Relaxed structures from a DFT study of the etch step (*N)SiF3 + HCl(g) → *NH + SiClF3(g) (HCl breaking the last Si-N back bond; once the site has reacted with 2 HF) on amorphous Si3N4 with 4.3 NH2 and 4.3 NH per nm²

They can include metastable forms, forms that only their symmetry keeps from distorting, and reference structures, such as a clean host or a free molecule. Many lattices were held, and may come from another functional. Learned potentials proposed many of the starting structures, and made any amorphous part.

A slab (1 Cl, 3 F, 29 H, 45 N and 31 Si atoms), relaxed in r2SCAN+rVV10 with the first 39 atoms held:
109
Lattice="10.7284 0 0 0.5929 10.8538 0 0 0 25" pbc="T T F"
H 2.188 4.547 6
H 5.754 2.33 6.18
H 10.494 4.261 6.169
H 3.997 7.335 6.398
H 6.981 8.052 6.418
H 3.483 2.948 6.589
H 6.258 10.457 6.727
H 5.228 4.859 6.786
Si 1.007 4.577 6.898
H 1.956 8.568 7.009
H 10.335 1.802 7.179
N 3.734 6.919 7.282
Si 5.192 1.868 7.478
N 3.711 2.662 7.536
N 8.811 6.255 7.483
H 2.967 10.382 7.474
N 5.474 0.144 7.553
H 8.732 0.884 7.606
H 11.187 8.916 7.608
N 0.959 6.191 7.706
Si 7.428 7.49 7.714
N 8.138 0.096 7.828
Si 4.791 5.75 7.882
Si 2.231 7.385 7.867
N 10.335 8.554 8.019
N 1.193 3.546 8.275
Si 10.277 6.88 8.401
N 3.258 10.443 8.433
Si 10.619 2.415 8.501
N 6.178 6.616 8.522
Si 6.697 0.455 8.707
N 6.376 2.136 8.839
Si 2.889 3.427 8.774
Si 9.291 9.658 8.783
Si 8.696 4.95 8.914
N 7.897 8.588 8.904
N 9.094 3.269 8.985
N 3.942 4.813 9.137
N 2.371 7.853 9.543
Si 2.236 0.793 9.612
N 0.525 1.148 9.574
Si 3.459 9.259 9.64
Si 7.524 3.035 9.786
N 9.796 5.95 9.78
N 7.254 4.742 9.869
N 3.086 2.244 10.008
N 4.955 8.637 9.996
Si 6.61 8.934 10.009
Si 6.394 6.195 10.214
N 7.064 10.544 10.35
N 9.628 10.555 10.29
Si 3.927 5.041 10.835
N 3.348 10.56 10.82
Si 10.503 0.271 10.916
Si 1.992 7.066 11.101
N 6.887 7.639 11.145
N 4.992 6.239 11.239
N 2.324 5.341 11.296
N 8.016 2.56 11.374
Si 10.051 5.754 11.446
Si 8.403 10.352 11.475
N 4.626 3.709 11.638
Si 4.771 7.924 11.632
N 0.904 9.671 11.63
Si 3.563 2.415 11.665
N 0.393 7.056 11.684
N 10.583 4.153 11.852
H 7.25 2.824 11.996
N 3.042 8.008 12.158
N 8.905 8.82 12.24
N 10.456 1.363 12.286
Si 9.51 2.838 12.274
Si 4.132 10.596 12.343
Si 1.48 4.301 12.443
Si 10.564 8.531 12.358
H 5.061 4.013 12.502
N 8.731 6.044 12.489
Si 7.863 7.488 12.549
N 4.415 1.193 12.558
N 2.144 2.692 12.592
N 5.16 9.265 12.708
H 6.109 9.616 12.833
Si 2.01 9.28 12.906
N 7.429 0.249 12.957
H 7.276 1.239 12.989
H 8.517 5.281 13.133
Si 1.187 1.4 13.275
N 2.752 10.753 13.396
H 8.564 10.777 13.746
N 8.892 3.309 13.82
N 0.714 8.679 13.869
N 1.569 5.087 13.968
H 2.196 5.876 14.049
N 6.952 7.414 13.987
Si 4.848 1.559 14.134
F 6.036 2.615 14.162
H 6.213 8.061 14.216
H 8.158 2.784 14.273
H 9.623 3.502 14.496
H 0.782 7.901 14.512
N 0.705 1.919 14.845
H 1.585 4.516 14.801
H 7.409 7.067 14.818
F 5.314 0.305 14.977
F 3.753 2.241 15.048
H 10.663 1.395 15.245
H 1.464 1.931 15.516
H 6.865 9.859 16.194
Cl 7.531 9.226 17.089

A slab (1 Cl, 3 F, 29 H, 45 N and 31 Si atoms), relaxed in r2SCAN+rVV10 with the first 39 atoms held:
109
Lattice="10.7284 0 0 0.5929 10.8538 0 0 0 25" pbc="T T F"
H 2.188 4.547 6
H 5.754 2.33 6.18
H 10.494 4.261 6.169
H 3.997 7.335 6.398
H 6.981 8.052 6.418
H 3.483 2.948 6.589
H 6.258 10.457 6.727
H 5.228 4.859 6.786
Si 1.007 4.577 6.898
H 1.956 8.568 7.009
H 10.335 1.802 7.179
N 3.734 6.919 7.282
Si 5.192 1.868 7.478
N 3.711 2.662 7.536
N 8.811 6.255 7.483
H 2.967 10.382 7.474
N 5.474 0.144 7.553
H 8.732 0.884 7.606
H 11.187 8.916 7.608
N 0.959 6.191 7.706
Si 7.428 7.49 7.714
N 8.138 0.096 7.828
Si 4.791 5.75 7.882
Si 2.231 7.385 7.867
N 10.335 8.554 8.019
N 1.193 3.546 8.275
Si 10.277 6.88 8.401
N 3.258 10.443 8.433
Si 10.619 2.415 8.501
N 6.178 6.616 8.522
Si 6.697 0.455 8.707
N 6.376 2.136 8.839
Si 2.889 3.427 8.774
Si 9.291 9.658 8.783
Si 8.696 4.95 8.914
N 7.897 8.588 8.904
N 9.094 3.269 8.985
N 3.942 4.813 9.137
N 2.371 7.853 9.543
Si 2.236 0.793 9.612
N 0.525 1.148 9.574
Si 3.459 9.259 9.64
Si 7.524 3.035 9.786
N 9.796 5.95 9.78
N 7.254 4.742 9.87
N 3.085 2.244 10.008
N 4.956 8.637 9.996
Si 6.611 8.934 10.009
Si 6.395 6.195 10.214
N 9.628 10.555 10.291
N 7.065 10.545 10.35
Si 3.927 5.041 10.835
N 3.348 10.56 10.82
Si 10.503 0.272 10.916
Si 1.993 7.066 11.101
N 6.888 7.64 11.146
N 4.993 6.239 11.24
N 2.324 5.341 11.297
N 8.016 2.558 11.373
Si 10.05 5.754 11.446
Si 8.403 10.353 11.475
N 4.625 3.709 11.638
Si 4.773 7.924 11.633
N 0.903 9.673 11.632
Si 3.562 2.415 11.665
N 0.393 7.056 11.683
N 10.582 4.153 11.854
H 7.25 2.819 11.996
N 3.044 8.007 12.158
N 8.906 8.821 12.242
N 10.456 1.363 12.286
Si 9.51 2.837 12.274
Si 4.132 10.595 12.343
Si 1.479 4.301 12.444
Si 10.565 8.53 12.358
H 5.063 4.013 12.5
N 8.731 6.045 12.489
N 4.414 1.193 12.558
N 2.144 2.691 12.594
Si 7.863 7.489 12.55
N 5.161 9.266 12.708
H 6.109 9.617 12.829
Si 2.012 9.278 12.906
N 7.43 0.249 12.958
H 7.281 1.239 12.998
H 8.515 5.281 13.132
Si 1.187 1.398 13.276
N 2.753 10.751 13.397
H 8.557 10.767 13.748
N 8.892 3.308 13.82
N 0.718 8.671 13.869
N 1.567 5.087 13.969
N 6.955 7.415 13.989
Si 4.846 1.563 14.133
H 2.207 5.865 14.051
F 6.034 2.618 14.161
H 6.224 8.069 14.225
H 8.167 2.775 14.278
H 9.624 3.511 14.492
H 0.799 7.876 14.49
N 0.702 1.912 14.847
H 1.589 4.509 14.798
H 7.413 7.062 14.818
F 5.314 0.309 14.975
F 3.751 2.244 15.047
H 10.658 1.388 15.243
H 1.461 1.919 15.52
H 6.731 9.912 16.288
Cl 7.368 9.256 17.188

A slab (29 H, 45 N and 30 Si atoms), relaxed in r2SCAN+rVV10 with the first 39 atoms held:
104
Lattice="10.7284 0 0 0.5929 10.8538 0 0 0 25" pbc="T T F"
H 2.188 4.547 6
H 5.754 2.33 6.18
H 10.494 4.261 6.169
H 3.997 7.335 6.398
H 6.981 8.052 6.418
H 3.483 2.948 6.589
H 6.258 10.457 6.727
H 5.228 4.859 6.786
Si 1.007 4.577 6.898
H 1.956 8.568 7.009
H 10.335 1.802 7.179
N 3.734 6.919 7.282
Si 5.192 1.868 7.478
N 3.711 2.662 7.536
N 8.811 6.255 7.483
H 2.967 10.382 7.474
N 5.474 0.144 7.553
H 8.732 0.884 7.606
H 11.187 8.916 7.608
N 0.959 6.191 7.706
Si 7.428 7.49 7.714
N 8.138 0.096 7.828
Si 4.791 5.75 7.882
Si 2.231 7.385 7.867
N 10.335 8.554 8.019
N 1.193 3.546 8.275
Si 10.277 6.88 8.401
N 3.258 10.443 8.433
Si 10.619 2.415 8.501
N 6.178 6.616 8.522
Si 6.697 0.455 8.707
N 6.376 2.136 8.839
Si 2.889 3.427 8.774
Si 9.291 9.658 8.783
Si 8.696 4.95 8.914
N 7.897 8.588 8.904
N 9.094 3.269 8.985
N 3.942 4.813 9.137
N 2.371 7.853 9.543
Si 2.226 0.785 9.62
N 0.51 1.134 9.565
Si 3.454 9.255 9.635
Si 7.53 3.033 9.787
N 9.805 5.943 9.784
N 7.26 4.74 9.879
N 3.048 2.255 10.007
N 4.958 8.642 10.004
Si 6.614 8.926 10.013
Si 6.404 6.196 10.215
N 9.622 10.532 10.312
N 7.06 10.548 10.361
Si 3.94 5.045 10.836
N 3.298 10.519 10.819
Si 10.508 0.259 10.917
Si 1.992 7.063 11.105
N 6.929 7.632 11.134
N 5.001 6.251 11.239
N 8.057 2.485 11.329
N 2.335 5.338 11.31
Si 10.063 5.741 11.453
Si 8.4 10.347 11.507
H 5.261 0.919 11.576
N 4.653 3.716 11.613
Si 4.753 7.925 11.636
N 0.904 9.668 11.648
Si 3.6 2.413 11.651
N 0.394 7.051 11.698
N 10.596 4.136 11.878
H 7.293 2.512 11.999
N 3.041 7.999 12.163
N 4.535 1.136 12.277
N 10.501 1.354 12.286
Si 9.525 2.803 12.262
N 8.922 8.829 12.294
Si 4.158 10.607 12.324
Si 10.584 8.526 12.388
H 5.076 3.98 12.496
Si 1.505 4.29 12.458
N 8.746 6.036 12.503
N 2.215 2.688 12.639
Si 7.878 7.483 12.552
N 5.159 9.248 12.717
H 6.111 9.587 12.84
Si 2.038 9.296 12.9
N 7.342 0.249 12.964
H 6.601 0.924 13.082
H 8.477 5.259 13.105
Si 1.231 1.398 13.275
N 2.802 10.772 13.392
N 8.827 3.218 13.798
H 8.222 10.653 13.82
N 0.759 8.683 13.887
N 1.562 5.1 13.977
N 6.958 7.398 13.986
H 2.237 5.848 14.065
H 8.212 2.515 14.192
H 6.206 8.024 14.227
H 9.525 3.454 14.497
H 0.858 7.887 14.506
N 0.719 1.905 14.847
H 1.533 4.532 14.812
H 7.367 6.951 14.792
H 10.676 1.363 15.22
H 1.465 1.895 15.533

A slab (29 H, 45 N and 30 Si atoms), relaxed in r2SCAN+rVV10 with the first 39 atoms held:
104
Lattice="10.7284 0 0 0.5929 10.8538 0 0 0 25" pbc="T T F"
H 2.188 4.547 6
H 5.754 2.33 6.18
H 10.494 4.261 6.169
H 3.997 7.335 6.398
H 6.981 8.052 6.418
H 3.483 2.948 6.589
H 6.258 10.457 6.727
H 5.228 4.859 6.786
Si 1.007 4.577 6.898
H 1.956 8.568 7.009
H 10.335 1.802 7.179
N 3.734 6.919 7.282
Si 5.192 1.868 7.478
N 3.711 2.662 7.536
N 8.811 6.255 7.483
H 2.967 10.382 7.474
N 5.474 0.144 7.553
H 8.732 0.884 7.606
H 11.187 8.916 7.608
N 0.959 6.191 7.706
Si 7.428 7.49 7.714
N 8.138 0.096 7.828
Si 4.791 5.75 7.882
Si 2.231 7.385 7.867
N 10.335 8.554 8.019
N 1.193 3.546 8.275
Si 10.277 6.88 8.401
N 3.258 10.443 8.433
Si 10.619 2.415 8.501
N 6.178 6.616 8.522
Si 6.697 0.455 8.707
N 6.376 2.136 8.839
Si 2.889 3.427 8.774
Si 9.291 9.658 8.783
Si 8.696 4.95 8.914
N 7.897 8.588 8.904
N 9.094 3.269 8.985
N 3.942 4.813 9.137
N 2.371 7.853 9.543
Si 2.24 0.791 9.623
N 0.522 1.146 9.573
Si 3.454 9.26 9.639
Si 7.526 3.033 9.788
N 9.801 5.947 9.781
N 7.26 4.739 9.878
N 3.063 2.257 10.012
N 4.957 8.644 10.007
Si 6.616 8.92 10.017
Si 6.396 6.19 10.212
N 9.643 10.537 10.295
N 7.071 10.533 10.374
Si 3.937 5.037 10.837
N 3.306 10.527 10.827
Si 10.519 0.272 10.915
Si 1.988 7.064 11.102
N 6.919 7.619 11.131
N 4.992 6.248 11.238
N 8.077 2.478 11.311
N 2.334 5.34 11.308
Si 10.062 5.75 11.446
Si 8.431 10.354 11.477
N 4.655 3.712 11.617
Si 4.742 7.921 11.631
N 0.891 9.674 11.649
Si 3.605 2.409 11.669
N 0.388 7.061 11.686
N 10.597 4.144 11.852
H 7.348 2.205 11.968
H 5.432 1.059 12.086
Si 9.524 2.833 12.245
N 3.032 8.001 12.163
N 10.482 1.361 12.3
N 8.893 8.82 12.269
Si 4.153 10.612 12.344
N 4.475 1.162 12.413
Si 1.499 4.291 12.447
Si 10.564 8.53 12.379
H 5.101 3.974 12.488
N 8.749 6.031 12.502
Si 7.867 7.466 12.541
N 2.192 2.691 12.622
N 5.146 9.239 12.727
N 7.511 0.417 12.94
Si 2.02 9.293 12.901
H 6.1 9.55 12.853
H 8.52 5.255 13.123
H 8.378 0.827 13.288
Si 1.225 1.403 13.279
N 2.775 10.763 13.396
H 7.874 10.586 13.661
N 8.827 3.253 13.779
N 0.734 8.678 13.882
N 1.54 5.107 13.962
N 6.963 7.399 13.986
H 7.991 2.775 14.09
H 2.246 5.824 14.071
H 6.17 7.977 14.216
H 9.488 3.334 14.543
H 0.829 7.875 14.492
N 0.718 1.927 14.849
H 1.453 4.55 14.8
H 7.373 6.957 14.794
H 10.739 1.332 15.27
H 1.488 1.993 15.506

A slab (29 H, 45 N and 30 Si atoms), relaxed in r2SCAN+rVV10 with the first 39 atoms held:
104
Lattice="10.7284 0 0 0.5929 10.8538 0 0 0 25" pbc="T T F"
H 2.188 4.547 6
H 5.754 2.33 6.18
H 10.494 4.26 6.169
H 3.997 7.335 6.398
H 6.981 8.052 6.418
H 3.483 2.948 6.589
H 6.258 10.457 6.727
H 5.228 4.858 6.786
Si 1.007 4.578 6.898
H 1.956 8.568 7.009
H 10.335 1.802 7.178
N 3.734 6.919 7.282
Si 5.192 1.868 7.478
N 3.711 2.662 7.536
N 8.811 6.255 7.483
H 2.967 10.382 7.474
N 5.474 0.144 7.553
H 8.732 0.884 7.606
H 11.187 8.916 7.608
N 0.959 6.191 7.706
Si 7.428 7.49 7.714
N 8.138 0.096 7.828
Si 4.791 5.75 7.882
Si 2.231 7.385 7.867
N 10.335 8.554 8.019
N 1.193 3.546 8.276
Si 10.277 6.88 8.401
N 3.258 10.443 8.433
Si 10.619 2.415 8.501
N 6.178 6.616 8.522
Si 6.696 0.455 8.708
N 6.376 2.136 8.84
Si 2.89 3.427 8.774
Si 9.291 9.658 8.783
Si 8.696 4.95 8.914
N 7.897 8.588 8.904
N 9.094 3.269 8.985
N 3.942 4.813 9.137
N 2.371 7.853 9.543
Si 2.231 0.79 9.616
N 0.517 1.14 9.572
Si 3.46 9.259 9.639
Si 7.525 3.032 9.784
N 9.802 5.944 9.782
N 7.26 4.742 9.879
N 3.066 2.25 10.01
N 4.956 8.636 10.004
Si 6.612 8.929 10.006
Si 6.402 6.196 10.215
N 7.063 10.54 10.338
N 9.627 10.528 10.308
Si 3.932 5.047 10.837
N 3.343 10.55 10.822
Si 10.504 0.263 10.918
Si 1.986 7.067 11.102
N 6.915 7.638 11.14
N 4.999 6.246 11.241
N 8.069 2.48 11.308
N 2.326 5.341 11.309
Si 10.051 5.749 11.451
Si 8.387 10.348 11.485
N 4.633 3.717 11.625
Si 4.755 7.922 11.635
N 0.909 9.67 11.644
Si 3.583 2.416 11.654
N 0.385 7.059 11.683
N 10.576 4.144 11.877
H 7.316 2.327 11.969
N 3.039 8.001 12.162
N 10.487 1.353 12.29
Si 9.511 2.806 12.259
N 8.913 8.842 12.293
Si 4.149 10.602 12.342
N 4.468 1.173 12.445
Si 10.574 8.532 12.375
H 5.109 3.989 12.476
Si 1.482 4.3 12.454
N 8.741 6.048 12.508
N 2.183 2.702 12.632
Si 7.872 7.494 12.554
N 5.157 9.248 12.724
H 6.41 0.805 12.846
H 6.112 9.592 12.784
N 7.297 0.312 12.902
Si 2.024 9.283 12.908
H 8.468 5.267 13.102
Si 1.214 1.396 13.274
H 4.518 1.475 13.419
N 2.775 10.753 13.406
N 8.805 3.209 13.793
H 8.063 10.706 13.783
N 0.741 8.663 13.882
N 1.533 5.122 13.969
N 6.954 7.41 13.991
H 8.173 2.499 14.149
H 2.27 5.806 14.085
H 6.202 8.039 14.227
H 9.496 3.404 14.51
H 0.836 7.844 14.47
N 0.705 1.906 14.849
H 1.422 4.562 14.803
H 7.377 6.982 14.801
H 10.678 1.344 15.228
H 1.454 1.915 15.533

A slab (29 H, 45 N and 30 Si atoms), relaxed in r2SCAN+rVV10 with the first 39 atoms held:
104
Lattice="10.7284 0 0 0.5929 10.8538 0 0 0 25" pbc="T T F"
H 2.188 4.547 6
H 5.754 2.33 6.18
H 10.494 4.261 6.169
H 3.997 7.335 6.398
H 6.981 8.052 6.418
H 3.483 2.948 6.589
H 6.258 10.457 6.727
H 5.228 4.859 6.786
Si 1.007 4.577 6.898
H 1.956 8.568 7.009
H 10.335 1.802 7.179
N 3.734 6.919 7.282
Si 5.192 1.868 7.478
N 3.711 2.662 7.536
N 8.811 6.255 7.483
H 2.967 10.382 7.474
N 5.474 0.144 7.553
H 8.732 0.884 7.606
H 11.187 8.916 7.608
N 0.959 6.191 7.706
Si 7.428 7.49 7.714
N 8.138 0.096 7.828
Si 4.791 5.75 7.882
Si 2.231 7.385 7.867
N 10.335 8.554 8.019
N 1.193 3.546 8.275
Si 10.277 6.88 8.401
N 3.258 10.443 8.433
Si 10.619 2.415 8.501
N 6.178 6.616 8.522
Si 6.697 0.455 8.707
N 6.376 2.136 8.839
Si 2.889 3.427 8.774
Si 9.291 9.658 8.783
Si 8.696 4.95 8.914
N 7.897 8.588 8.904
N 9.094 3.269 8.985
N 3.942 4.813 9.137
N 2.371 7.853 9.543
Si 2.238 0.787 9.622
N 0.521 1.134 9.572
Si 3.473 9.257 9.632
Si 7.527 3.029 9.785
N 9.805 5.945 9.784
N 7.26 4.735 9.874
N 3.068 2.249 10.01
N 4.959 8.613 10.013
Si 6.622 8.915 10.034
Si 6.42 6.194 10.213
N 7.061 10.537 10.341
N 9.621 10.52 10.32
Si 3.932 5.064 10.836
N 3.376 10.544 10.821
Si 10.502 0.261 10.916
Si 1.953 7.055 11.089
N 7.014 7.59 11.096
N 8.081 2.482 11.306
N 2.311 5.338 11.279
N 5.016 6.256 11.264
Si 10.036 5.735 11.45
Si 8.376 10.369 11.503
Si 3.59 2.428 11.65
N 4.63 3.735 11.621
Si 4.675 7.917 11.628
N 0.92 9.664 11.629
N 11.095 7.049 11.723
N 10.58 4.14 11.869
H 7.344 2.274 11.97
N 2.995 7.975 12.153
N 10.502 1.347 12.29
Si 9.519 2.8 12.26
Si 4.207 10.613 12.33
N 4.492 1.201 12.441
Si 1.492 4.294 12.443
Si 10.579 8.55 12.39
N 8.92 8.873 12.352
H 5.101 3.993 12.478
N 8.721 6.027 12.506
Si 7.902 7.508 12.533
N 2.19 2.705 12.629
N 5.181 9.241 12.629
H 6.383 0.758 12.802
N 7.329 0.389 12.913
Si 2.047 9.303 12.888
H 8.529 5.288 13.181
Si 1.233 1.395 13.269
H 4.547 1.51 13.413
H 5.786 9.123 13.435
N 2.814 10.76 13.39
H 7.994 10.674 13.745
N 8.823 3.189 13.805
N 0.755 8.729 13.885
N 1.678 5.05 13.977
H 1.483 6.042 14.017
N 7.032 7.651 14.032
H 8.18 2.468 14.121
H 6.385 6.905 14.268
H 9.529 3.31 14.525
H 0.828 8.032 14.611
N 0.726 1.898 14.848
H 1.282 4.569 14.774
H 7.645 7.796 14.826
H 10.734 1.307 15.249
H 1.487 1.955 15.516

A slab (1 Cl, 3 F, 29 H, 45 N and 31 Si atoms), relaxed in r2SCAN+rVV10 with the first 39 atoms held:
109
Lattice="10.7284 0 0 0.5929 10.8538 0 0 0 25" pbc="T T F"
H 2.188 4.547 6
H 5.754 2.33 6.18
H 10.494 4.261 6.169
H 3.997 7.335 6.398
H 6.981 8.052 6.418
H 3.483 2.948 6.589
H 6.258 10.457 6.727
H 5.228 4.859 6.786
Si 1.007 4.577 6.898
H 1.956 8.568 7.009
H 10.335 1.802 7.179
N 3.734 6.919 7.282
Si 5.192 1.868 7.478
N 3.711 2.662 7.536
N 8.811 6.255 7.483
H 2.967 10.382 7.474
N 5.474 0.144 7.553
H 8.732 0.884 7.606
H 11.187 8.916 7.608
N 0.959 6.191 7.706
Si 7.428 7.49 7.714
N 8.138 0.096 7.828
Si 4.791 5.75 7.882
Si 2.231 7.385 7.867
N 10.335 8.554 8.019
N 1.193 3.546 8.275
Si 10.277 6.88 8.401
N 3.258 10.443 8.433
Si 10.619 2.415 8.501
N 6.178 6.616 8.522
Si 6.697 0.455 8.707
N 6.376 2.136 8.839
Si 2.889 3.427 8.774
Si 9.291 9.658 8.783
Si 8.696 4.95 8.914
N 7.897 8.588 8.904
N 9.094 3.269 8.985
N 3.942 4.813 9.137
N 2.371 7.853 9.543
Si 2.24 0.793 9.609
N 0.533 1.152 9.572
Si 3.458 9.263 9.644
Si 7.525 3.034 9.79
N 9.804 5.952 9.78
N 7.251 4.741 9.858
N 3.103 2.239 9.993
N 4.952 8.639 9.991
Si 6.606 8.944 10.005
Si 6.401 6.198 10.218
N 7.069 10.551 10.346
N 9.635 10.563 10.285
Si 3.942 5.038 10.833
N 3.352 10.566 10.823
Si 10.513 0.265 10.914
Si 1.988 7.082 11.118
N 6.867 7.658 11.148
N 4.994 6.24 11.241
N 2.335 5.338 11.32
N 8.014 2.554 11.377
Si 10.016 5.769 11.446
Si 8.41 10.362 11.472
Si 3.594 2.397 11.643
N 4.638 3.704 11.627
Si 4.789 7.928 11.637
N 0.915 9.656 11.619
N 0.395 7.032 11.743
N 10.545 4.172 11.896
H 7.247 2.803 12.003
N 3.049 8.01 12.165
N 8.909 8.822 12.214
N 10.47 1.367 12.274
Si 9.49 2.815 12.312
Si 1.46 4.231 12.326
Si 4.144 10.598 12.346
N 8.627 6.01 12.395
Si 10.563 8.54 12.381
N 2.148 2.676 12.534
H 5.124 3.987 12.47
Si 7.853 7.507 12.546
N 4.43 1.193 12.554
N 5.166 9.27 12.706
Si 2.013 9.286 12.922
H 6.111 9.612 12.867
N 7.451 0.247 12.96
H 7.279 1.231 13.031
Si 1.19 1.383 13.287
H 8.663 5.496 13.271
N 2.765 10.759 13.401
H 8.544 10.74 13.761
N 8.981 3.15 13.905
N 0.707 8.729 13.876
N 7.01 7.433 14.02
Si 4.872 1.573 14.131
F 6.064 2.626 14.123
N 1.567 4.863 14.061
H 2.399 5.428 14.228
H 6.378 8.151 14.342
H 8.19 2.724 14.359
H 9.288 3.977 14.418
H 0.717 5.41 14.426
H 0.658 8.051 14.628
H 1.604 4.027 14.667
H 7.56 7.05 14.785
N 0.795 1.907 14.865
F 5.318 0.332 14.982
F 3.77 2.309 14.993
H 10.544 2.068 15.066
Cl 9.882 6.034 15.384
H 1.278 1.463 15.634

A slab (3 F, 28 H, 45 N and 31 Si atoms), relaxed in r2SCAN+rVV10 with the first 39 atoms held:
107
Lattice="10.7284 0 0 0.5929 10.8538 0 0 0 25" pbc="T T F"
H 2.188 4.547 6
H 5.754 2.33 6.18
H 10.494 4.261 6.169
H 3.997 7.335 6.398
H 6.981 8.052 6.418
H 3.483 2.948 6.589
H 6.258 10.457 6.727
H 5.228 4.859 6.786
Si 1.007 4.577 6.898
H 1.956 8.568 7.009
H 10.335 1.802 7.179
N 3.734 6.919 7.282
Si 5.192 1.868 7.478
N 3.711 2.662 7.536
N 8.811 6.255 7.483
H 2.967 10.382 7.474
N 5.474 0.144 7.553
H 8.732 0.884 7.606
H 11.187 8.916 7.608
N 0.959 6.191 7.706
Si 7.428 7.49 7.714
N 8.138 0.096 7.828
Si 4.791 5.75 7.882
Si 2.231 7.385 7.867
N 10.335 8.554 8.019
N 1.193 3.546 8.275
Si 10.277 6.88 8.401
N 3.258 10.443 8.433
Si 10.619 2.415 8.501
N 6.178 6.616 8.522
Si 6.697 0.455 8.707
N 6.376 2.136 8.839
Si 2.889 3.427 8.774
Si 9.291 9.658 8.783
Si 8.696 4.95 8.914
N 7.897 8.588 8.904
N 9.094 3.269 8.985
N 3.942 4.813 9.137
N 2.371 7.853 9.543
Si 2.236 0.793 9.613
N 0.525 1.148 9.574
Si 3.46 9.259 9.64
Si 7.523 3.035 9.785
N 9.796 5.951 9.78
N 7.254 4.742 9.871
N 3.085 2.245 10.009
N 4.956 8.636 9.997
Si 6.611 8.934 10.009
Si 6.394 6.196 10.214
N 7.064 10.545 10.348
N 9.628 10.553 10.291
Si 3.927 5.042 10.836
N 3.348 10.559 10.82
Si 10.502 0.272 10.916
Si 1.992 7.067 11.101
N 6.891 7.639 11.144
N 4.993 6.239 11.24
N 2.323 5.342 11.297
N 8.015 2.556 11.371
Si 10.049 5.755 11.446
Si 8.401 10.356 11.475
N 4.622 3.71 11.64
Si 4.774 7.923 11.636
N 0.902 9.673 11.634
Si 3.563 2.414 11.668
N 0.391 7.057 11.685
N 10.581 4.155 11.854
H 7.245 2.804 11.994
N 3.043 8.007 12.159
N 8.903 8.823 12.245
N 10.456 1.365 12.285
Si 9.509 2.838 12.271
Si 4.135 10.596 12.343
Si 1.478 4.301 12.441
Si 10.564 8.532 12.361
H 5.061 4.01 12.503
N 8.729 6.043 12.49
Si 7.864 7.489 12.549
N 4.414 1.193 12.56
N 2.141 2.692 12.592
N 5.161 9.265 12.708
H 6.108 9.616 12.843
Si 2.012 9.279 12.905
N 7.43 0.253 12.954
H 7.272 1.24 13.008
H 8.517 5.275 13.129
Si 1.187 1.397 13.274
N 2.753 10.752 13.396
N 8.891 3.313 13.817
H 8.52 10.752 13.759
N 0.717 8.675 13.872
N 1.564 5.086 13.969
H 2.211 5.859 14.049
N 6.959 7.413 13.991
Si 4.853 1.549 14.14
F 6.032 2.621 14.154
H 8.161 2.788 14.276
H 6.28 8.101 14.279
H 9.624 3.515 14.489
H 0.794 7.879 14.492
N 0.697 1.902 14.848
H 1.59 4.501 14.793
H 7.361 6.922 14.776
F 5.33 0.305 14.976
F 3.752 2.237 15.046
H 10.637 1.387 15.224
H 1.448 1.882 15.528

A slab (1 Cl, 3 F, 29 H, 45 N and 31 Si atoms), relaxed in r2SCAN+rVV10 with the first 39 atoms held:
109
Lattice="10.7284 0 0 0.5929 10.8538 0 0 0 25" pbc="T T F"
H 2.188 4.547 6
H 5.754 2.33 6.18
H 10.494 4.261 6.169
H 3.997 7.335 6.398
H 6.981 8.052 6.418
H 3.483 2.948 6.589
H 6.258 10.457 6.727
H 5.228 4.859 6.786
Si 1.007 4.577 6.898
H 1.956 8.568 7.009
H 10.335 1.802 7.179
N 3.734 6.919 7.282
Si 5.192 1.868 7.478
N 3.711 2.662 7.536
N 8.811 6.255 7.483
H 2.967 10.382 7.474
N 5.474 0.144 7.553
H 8.732 0.884 7.606
H 11.187 8.916 7.608
N 0.959 6.191 7.706
Si 7.428 7.49 7.714
N 8.138 0.096 7.828
Si 4.791 5.75 7.882
Si 2.231 7.385 7.867
N 10.335 8.554 8.019
N 1.193 3.546 8.275
Si 10.277 6.88 8.401
N 3.258 10.443 8.433
Si 10.619 2.415 8.501
N 6.178 6.616 8.522
Si 6.697 0.455 8.707
N 6.376 2.136 8.839
Si 2.889 3.427 8.774
Si 9.291 9.658 8.783
Si 8.696 4.95 8.914
N 7.897 8.588 8.904
N 9.094 3.269 8.985
N 3.942 4.813 9.137
N 2.371 7.853 9.543
Si 2.246 0.792 9.611
N 0.538 1.15 9.569
Si 3.472 9.26 9.638
Si 7.528 3.032 9.788
N 9.799 5.949 9.785
N 7.251 4.734 9.857
N 3.107 2.239 9.993
N 4.96 8.633 10.03
Si 6.628 8.924 10.043
Si 6.416 6.197 10.214
N 9.628 10.569 10.291
N 7.067 10.549 10.352
Si 3.942 5.052 10.832
N 3.377 10.56 10.818
Si 10.51 0.269 10.91
Si 1.95 7.07 11.106
N 6.982 7.594 11.094
N 2.324 5.336 11.309
N 5.005 6.248 11.252
N 8.026 2.571 11.378
Si 9.989 5.772 11.455
Si 8.397 10.397 11.493
Si 3.602 2.408 11.639
N 4.637 3.72 11.626
Si 4.7 7.912 11.638
N 0.921 9.662 11.61
N 11.093 7.043 11.742
N 10.541 4.179 11.905
H 7.263 2.83 12.005
N 3.003 7.972 12.17
N 10.491 1.368 12.27
Si 9.503 2.811 12.318
Si 1.458 4.23 12.324
N 8.904 8.872 12.26
Si 4.194 10.603 12.323
Si 10.557 8.563 12.384
N 4.454 1.209 12.533
N 2.156 2.679 12.531
H 5.13 3.996 12.467
N 8.632 6.013 12.463
Si 7.871 7.531 12.54
N 5.209 9.255 12.627
Si 2.02 9.294 12.907
N 7.519 0.327 12.975
H 7.396 1.316 13.043
Si 1.214 1.375 13.282
H 8.873 5.686 13.405
N 2.806 10.751 13.387
H 5.461 9.076 13.591
H 8.627 10.803 13.758
N 9.027 3.1 13.931
N 0.715 8.751 13.873
N 7.046 7.588 14.05
Si 4.919 1.557 14.108
F 6.104 2.615 14.136
N 1.572 4.839 14.068
H 2.41 5.39 14.25
H 8.293 2.601 14.408
H 9.228 3.978 14.408
H 0.728 5.385 14.444
H 0.673 8.073 14.625
H 7.169 8.456 14.559
H 1.603 3.989 14.657
H 7.334 6.843 14.678
F 5.332 0.285 14.937
N 0.835 1.879 14.87
F 3.819 2.277 14.988
H 10.591 2.086 15.066
Cl 9.886 5.999 15.412
H 1.297 1.404 15.632
